DFT results

Crystal & Space group & System & Functional & Remark & Result & experiment \\
\hline
CdZnPb2Bi4 & I-4 & - & PET-OMAD-S (machine-learned potential) & - & lowest zone-centre optic mode frequency (negative when imaginary) 18.27 1/cm & - \\
NaPbIrH6 & P3m1 & - & r2SCAN & - & lowest zone-centre optic mode frequency (negative when imaginary) 57.13 1/cm; mean electronic dielectric constant ε_∞ 5.376; orientationally averaged refractive index in the long-wavelength limit 2.319; n_e − n_o -0.328 & - \\
NaAlS2 & I-4m2, tetragonal & - & PET-MAD-S 1.6 (machine-learned potential) & - & lowest zone-centre optic mode frequency (negative when imaginary) 88.41 1/cm & - \\
rock-salt CaO & Fm-3m & +5.4% shear strain between [110] and [001] & PBEsol+D3(BJ) & - & lowest zone-centre optic mode frequency (negative when imaginary) 286.6 1/cm; mean electronic dielectric constant ε_∞ 3.896; orientationally averaged refractive index in the long-wavelength limit 1.974 & unstrained CaO (Fm-3m): electronic permittivity = 3.28 (square of refractive index); unstrained CaO (cubic, Fm-3m): refractive index = 1.83 (at 589 nm, light microscopy) \\
Nb5Mo3 & P4/mmm, tetragonal & at 3 GPa & PET-OMat-S (machine-learned potential) & - & lowest zone-centre optic mode frequency (negative when imaginary) 50.91 1/cm & - \\
Pb4CdSnS6 & P-3m1, trigonal & - & r2SCAN & - & lowest zone-centre optic mode frequency (negative when imaginary) 19.95 1/cm & - \\
MnCoS2 & P-4m2, tetragonal & - & r2SCAN+rVV10 & - & lowest zone-centre optic mode frequency (negative when imaginary) 249.0 1/cm & - \\
ScNbO4 & C2/m & - & SevenNet-l3i5 (machine-learned potential) & - & lowest zone-centre optic mode frequency (negative when imaginary) 80.12 1/cm & - \\
AlGaTe5 & I-4, tetragonal & - & r2SCAN & - & lowest zone-centre optic mode frequency (negative when imaginary) 69.53 1/cm; mean electronic dielectric constant ε_∞ 11.12; orientationally averaged refractive index in the long-wavelength limit 3.335 & - \\
ordered Ca0.25Sr0.75S & P4/mmm, tetragonal & -1.5% biaxial strain in the (100) plane & r2SCAN+D3(BJ)-ATM & - & lowest zone-centre optic mode frequency (negative when imaginary) 62.95 1/cm; mean electronic dielectric constant ε_∞ 4.415; orientationally averaged refractive index in the long-wavelength limit 2.101 & - \\
Al2ScPd3 & P4/mmm, tetragonal & - & PBEsol & - & lowest zone-centre optic mode frequency (negative when imaginary) 84.13 1/cm; phonon contribution to the basal-plane electrical resistivity at 300 K 12.42 μΩ-cm; e-ph resistivity at 300 K (I ∥ c) 16.36 μΩ-cm; electron-phonon coupling constant λ 0.389; mean free path l_e of conduction electrons at 300 K 10.50 nm & - \\
Ca2BiSbO6 & C2/m & - & HSE06 & - & lowest zone-centre optic mode frequency (negative when imaginary) 58.11 1/cm & - \\
GeBr2 & P212121 & - & rVV10 & - & lowest zone-centre optic mode frequency (negative when imaginary) 14.79 1/cm & - \\
ordered Ge0.25Si0.75 & P-3m1, trigonal & - & r2SCAN & - & lowest zone-centre optic mode frequency (negative when imaginary) 69.59 1/cm & - \\
Sr4Zn & I4/m, tetragonal & - & PBEsol & - & lowest zone-centre optic mode frequency (negative when imaginary) 50.59 1/cm & - \\
LiSrP & P4/nmm, tetragonal & - & SOGGA & - & lowest zone-centre optic mode frequency (negative when imaginary) 103.0 1/cm & - \\
NaSrAt3 & P63/mmc, hexagonal & at 3 GPa & GAM & - & lowest zone-centre optic mode frequency (negative when imaginary) -58.06 1/cm; mean electronic dielectric constant ε_∞ 4.135; orientationally averaged refractive index in the long-wavelength limit 2.034; n_e − n_o -0.094 & - \\
VGe2 & I4/mmm & - & PBEsol & - & lowest zone-centre optic mode frequency (negative when imaginary) 172.7 1/cm & - \\
Cd2Mg3ZnS6 & P1, triclinic & - & PBEsol & - & lowest zone-centre optic mode frequency (negative when imaginary) 53.13 1/cm; mean electronic dielectric constant ε_∞ 5.053; orientationally averaged refractive index in the long-wavelength limit 2.248 & - \\
CaAgBiO4 & I-4, tetragonal & - & PBEsol & - & lowest zone-centre optic mode frequency (negative when imaginary) 37.93 1/cm & - \\
Ga3AlAs2Sb2 & Pmm2, orthorhombic & -0.8% biaxial strain in the (100) plane & HSE06 & - & lowest zone-centre optic mode frequency (negative when imaginary) 55.34 1/cm & - \\
B8 AlAs & - & +2% uniaxial strain along [0001] & GFN1-xTB (tight binding) & doubtful: it relaxed to a cell whose proportions differ from the given one's by over 8% & lowest zone-centre optic mode frequency (negative when imaginary) 106.8 1/cm & - \\
Sr3CaN2Cl2 & R-3m, rhombohedral & - & r2SCAN & - & lowest zone-centre optic mode frequency (negative when imaginary) 78.13 1/cm; mean electronic dielectric constant ε_∞ 4.477; orientationally averaged refractive index in the long-wavelength limit 2.116 & - \\
Sc6InYN8 & R3m, rhombohedral & - & PET-OMat-S+D3(BJ) (machine-learned potential) & - & lowest zone-centre optic mode frequency (negative when imaginary) 72.11 1/cm; average lattice thermal conductivity at 300 K 13.11 W/(m·K); κ_L perpendicular to c at 300 K 15.36 W/(m·K); c-axis phonon thermal conductivity κ_ph at T = 300 K 8.604 W/(m·K); average lattice thermal conductivity of the isotopically pure crystal at 300 K 13.11 W/(m·K) & - \\